Calculated properties

1. BaLa3Mn4O12 [Pmm2, orthorhombic]: r2SCAN+U cell volume per atom 12 Å^3/atom
2. yttrium titanium tantalate (YTiTaO6) [P2_1/c, monoclinic]: r2SCAN cell volume per atom 12 Å^3/atom
3. Mg8RhAu2 [C2/m]: r2SCAN cell volume per atom 19 Å^3/atom
4. LiBa2Ag4Al5 [Amm2]: r2SCAN cell volume per atom 22 Å^3/atom